Simulation summary

compound & space group & expt. & functional & result \\
\hline
Cd3ZnO4 & Pmn21 & - & DFT-r2SCAN & C$_{11}$ 151 GPa; C$_{12}$ 111 GPa; C$_{13}$ 99.2 GPa; C$_{22}$ 152 GPa; C$_{23}$ 99.9 GPa; C$_{33}$ 131 GPa \\
Co4Ni3Pd & C2/m & - & DFT-r2SCAN & log-log slope of magnetic moment versus volume 0.44; hydrostatic bulk modulus 212 GPa \\
CrCl$_3$·6H$_2$O & R-3c, rhombohedral & formation enthalpy -579 kcal/mol for Cr(H2O)6Cl3, or -1.141 eV/atom (298 K) & r2SCAN+U+rVV10 & heat of formation -1.18 eV per atom \\
Sr$_2$SiSe$_4$ & P2$_1$/m, monoclinic & - & r2SCAN+rVV10 & m$_e$* (DOS) 1.5 m_e; effective density of states at the conduction band edge at room temperature 4.7e+19 per cm³; energy offset of the second conduction band from the first 0.04 eV; hole eff. mass 0.77 m_e; valence-band density-of-states effective mass 1.1 m_e; valence band effective density of states N$_v$ at room temperature 3.1e+19 per cm³ \\
NbVSn & I4mm & - & DFT-r2SCAN & calculated E$_g$^SOC 0.00 eV \\
SrNiRhP$_2$ & I-4m2, tetragonal & - & DFT-r2SCAN & spectral extent of optical hyperbolicity 0.00 eV; mean imaginary dielectric constant ε₂ due to interband transitions at wavelengths of 800 to 2500 nm 23 \\
CaEu3V4O12 & Pm & - & r2SCAN+U & density of states at the Fermi level 0.64 per eV per atom \\
WNi$_9$Si$_2$ & P4/mmm, tetragonal & - & DFT-r2SCAN & real permittivity ε′ at 633 nm -6.8; imaginary relative permittivity (2nk) at 633 nm 34 \\